Calculated properties

## cubic ZrRuRhGa in F-43m
DFT-r2SCAN results
DOS within ~0.2 eV of EF: 0.086 states/eV per atom

## tetragonal Ti4P5 in I4/m
DFT-HSE06 results
DOS within ~0.2 eV of EF: 0.254 states/eV per atom

## TiCu2Al in Fm-3m, +3% uniaxial strain along [110]
vdW-DF2 results
DOS within ~0.2 eV of EF: 0.493 states/eV per atom
average electron speed at the Fermi level: 4.281 10⁵ m/s
strain energy Es: 4.394 meV/atom
σ (uniaxial, tension positive): 3.578 GPa

## monoclinic Ga2Al2N3As in Cm
DFT-HSE06 results
DOS within ~0.2 eV of EF: 0.036 states/eV per atom

## zinc-blende CoN
DFT (LDA) results
DOS within ~0.2 eV of EF: 0.691 states/eV per atom
average electron speed at the Fermi level: 5.123 10⁵ m/s

## hexagonal BaLiSi in P6_3/mmc
HSE12s+SOC results
remark: doubtful: it relaxed to a cell whose proportions differ from the given one's by over 8%
DOS within ~0.2 eV of EF: 1.249 states/eV per atom

## monoclinic TiNbGe2Si2 in C2
HSEsol results
DOS within ~0.2 eV of EF: 0.210 states/eV per atom

## Hf5Cd in P4/mmm, -1% uniaxial strain along [100]
DFT (LDA) results
DOS within ~0.2 eV of EF: 1.173 states/eV per atom

## 1T-PdS2 in P-3m1, constrained to the PdSe2 lattice
DFT (LDA) results
DOS within ~0.2 eV of EF: 0.354 states/eV per atom
average electron speed at the Fermi level: 3.374 10⁵ m/s

## tetragonal PtAu2In in P4/mmm
DFT-HSE06 results
DOS within ~0.2 eV of EF: 0.368 states/eV per atom
average electron speed at the Fermi level: 8.501 10⁵ m/s

## D03 Cu3Al, +1.5% [111] uniaxial strain
MS-PBEl results
DOS within ~0.2 eV of EF: 0.264 states/eV per atom
average electron speed at the Fermi level: 11.88 10⁵ m/s
strain energy Es: 1.605 meV/atom
σ (uniaxial, tension positive): 4.278 GPa

## rhombohedral Hf2VS3Se3 in R3
TPSS results
DOS within ~0.2 eV of EF: 0.398 states/eV per atom
DOS spin polarization near EF: 84.40 %
maximum site-projected spin moment: 1.254 μ_B

## MgNi2Ga in P4/mmm
DFT (LDA) results
DOS within ~0.2 eV of EF: 0.549 states/eV per atom
average electron speed at the Fermi level: 4.981 10⁵ m/s

## rhombohedral Nb2GaC in R3m
rev-vdW-DF2 results
DOS within ~0.2 eV of EF: 0.397 states/eV per atom
average electron speed at the Fermi level: 4.711 10⁵ m/s

## Zr2Nb4C3 in P-3m1, on the lattice of Ti2Nb4C3
DFT-PBEsol results
DOS within ~0.2 eV of EF: 0.679 states/eV per atom

## orthorhombic NiSi in Pnma, -3% [001] uniaxial strain
DFT-PBEsol results
DOS within ~0.2 eV of EF: 0.227 states/eV per atom
strain energy Es: 4.863 meV/atom
σ (uniaxial, tension positive): -4.431 GPa

## cubic Lu6In2O in Fm-3m, constrained to the Y6In2O lattice
DFT-PBEsol results
DOS within ~0.2 eV of EF: 0.900 states/eV per atom

## trigonal TiAgAl3 in P3m1, constrained to the TiCuAl3 lattice
r2SCAN+rVV10+SOC results
DOS within ~0.2 eV of EF: 0.535 states/eV per atom

## tetragonal LaMg4Ge3 in P4/mmm, constrained to the SrMg4Ge3 lattice
MS1 results
DOS within ~0.2 eV of EF: 0.311 states/eV per atom

## rhombohedral BaMgAg2 in R-3m
DFT (LDA) results
DOS within ~0.2 eV of EF: 0.527 states/eV per atom
average electron speed at the Fermi level: 5.750 10⁵ m/s

## tetragonal SrRuO3 in I4/mcm, -2% [001] uniaxial strain
DFT-r2SCAN results
DOS within ~0.2 eV of EF: 0.249 states/eV per atom
DOS spin polarization near EF: -94.26 %
maximum site-projected spin moment: 1.229 μ_B
strain energy Es: 4.244 meV/atom
σ (uniaxial, tension positive): -5.899 GPa
experiment: unstrained SrRuO3 (perovskite, Pnma): ordered moment = 1.4 μB (for Ru, neutron diffraction)

## SrMgZnGa2 in I-4m2, at 1 GPa
DFT-HSE06 results
DOS within ~0.2 eV of EF: 0.380 states/eV per atom

## orthorhombic TaNbMo6 in Amm2
AM05 results
DOS within ~0.2 eV of EF: 0.511 states/eV per atom

## cubic ZrNbAl4 in F-43m
MS0 results
DOS within ~0.2 eV of EF: 0.359 states/eV per atom